DFT results

Q: What does r²SCAN ΔSCF on r²SCAN+rVV10 geometries give for a surface Cu atom (bonded to H and 9 Cu; level with the adsorbate-free surface's top heavy atom; one of 3 alike) beside the adsorbed product of the step EtSH → SEt* + H* (EtSH dissociates at a bond to H) on pristine copper (111) substrate (surface coverage 1.14 nm⁻²) (remark: its lab check passed, but had no case like this; the product may have lower forms)?
A: The core-level Cu 2p3/2 binding energy (from the Fermi level, calibrated to one measured line) is 932.69 eV, the core-level Cu 2p3/2 binding-energy shift (relative to the substrate's own line) is -0.11 eV, the initial-state part of the Cu 2p3/2 shift (relative to the substrate's own line) is -0.14 eV and the final-state (screening) part of the Cu 2p3/2 shift (relative to the substrate's own line) is 0.03 eV.